Q: What does r2SCAN give for Nb2CoGa3 in P63/mmc?
A: The volume is 15 Å³/atom.

Task: estimate the r2SCAN+rVV10 shifted to the HSE06 gap result for C<sub>24</sub>H<sub>20</sub>BNa in I-42m.
Answer: onset of direct absorption at 1 per μm 4.85 eV, calculated onset above band gap 0.14 eV, onset of direct absorption at 10 per μm 4.90 eV, direct absorption at 589 nm 0.00 per μm and efficiency of an ideal solar cell 0.5 μm thick by direct absorption 0.0 %